First-principles data

Formula	System	Method	Remark	Result
the gas-phase reaction SiH3N(C(CH3)(NCH3))(CH3) → SiH3NC(CH3)(NCH3) + CH3	-	r²SCAN-D4//PBE0-D3(BJ)	not checked against measurements; a species has a lower, rearranged form	heat of reaction, ΔH, at 298 K 307.8 kJ/mol
gas-phase ligand exchange Ir(EtCp)(chd) + Al(CH3)3 → Ir(CH3)(chd) + Al(EtCp)(CH3)2	chd: 1,3-cyclohexadiene	PBE0-D3(BJ)//ωB97X-D3(BJ)	not checked against measurements	reaction enthalpy ΔHr (298 K) 176.6 kJ/mol
the gas-phase reaction SiI3N(C(CH3)(NCH3))(CH3) → SiI2N(C(CH3)(NCH3))(CH3) + I	-	ωB97M-V//PBE0-D3(BJ)	-	heat of reaction, ΔH, at 298 K 264.7 kJ/mol
the gas-phase reaction GaMe3 + H2S → GaMe2(SH) + CH4	-	ωB97M(2)//PBE0-D3(BJ)	not checked against measurements	ΔrH(298 K) -115.6 kJ/mol
oxygen atom transfer between WOCl4 and CO to give WCl4 and CO2 in the gas phase	-	PBE0-D3(BJ)//ωB97X-D3(BJ)	the same calculation in ωB97M-V missed its lab check on transition metals' reaction enthalpies; strong spin-orbit coupling is left out	reaction enthalpy ΔHr (298 K) 0.8 kJ/mol
bimolecular gas-phase exchange AlH(CH3)2 + BH3 → AlH2(CH3) + BH2CH3	-	ωB97M-V//ωB97X-D3(BJ)	not checked against measurements	reaction enthalpy ΔHr (298 K) -11.8 kJ/mol; molar Gibbs energy change on reaction at 100 °C and a pressure of 1 bar -16.6 kJ/mol; molar Gibbs energy change on reaction at 200 °C and a pressure of 1 bar -18.2 kJ/mol; molar Gibbs energy change on reaction at 300 °C and a pressure of 1 bar -19.7 kJ/mol; molar Gibbs energy change on reaction at 400 °C and a pressure of 1 bar -21.3 kJ/mol
gas-phase reaction GaEt → GaH + C2H4	-	ωB97M-V//PBE0-D3(BJ)	not checked against measurements	ΔrH(298 K) 112.7 kJ/mol; Gibbs free energy change of the reaction at 298 K and 1 bar 77 kJ/mol; Gibbs free energy change of the reaction at 500 K and 1 bar 52 kJ/mol; Gibbs free energy change of the reaction at 700 K and 1 bar 28 kJ/mol
gas-phase reaction Ta(NEt)(OiPr)3 → Ta(NEt)H(OiPr)2 + Me2CO	-	CCSD(T)//PBE0-D3(BJ)	not checked against measurements	ΔrH(298 K) 205.5 kJ/mol
gas-phase reaction HfCl4 + Si(NH2)3 → HfCl3 + SiCl(NH2)3	second reactant: a molecular model of a K centre, which is a threefold Si with an unpaired electron; surface modeled: silicon nitride	PBE0-D3(BJ)//ωB97X-D3(BJ)	not checked against measurements; the pair has a much lower bound form, so the molecule may stay on the site instead; strong spin-orbit coupling is left out	reaction enthalpy ΔHr (298 K) 4.5 kJ/mol
gas-phase reaction N(CH3)3 → N(CH3)2 + CH3	-	ωB97M-V//PBE0-D3(BJ)	-	heat of reaction, ΔH, at 298 K 327.4 kJ/mol
gas-phase reaction Cu(NEt2) → Cu(NHEt) + C2H4	-	CCSD(T)//PBE0-D3(BJ)	not checked against measurements	ΔrH(298 K) 82.3 kJ/mol
gas-phase reaction of IrH(CO)3 with H2 giving the oxidative-addition product IrH3(CO)3	-	ωB97M-V//ωB97X-D3(BJ)	this method missed its lab check on transition metals' reaction enthalpies	reaction enthalpy ΔHr (298 K) -92.0 kJ/mol; molar Gibbs energy change on reaction at 100 °C and a pressure of 1 bar -42.5 kJ/mol; molar Gibbs energy change on reaction at 200 °C and a pressure of 1 bar -28.9 kJ/mol; molar Gibbs energy change on reaction at 300 °C and a pressure of 1 bar -15.2 kJ/mol; molar Gibbs energy change on reaction at 400 °C and a pressure of 1 bar -1.4 kJ/mol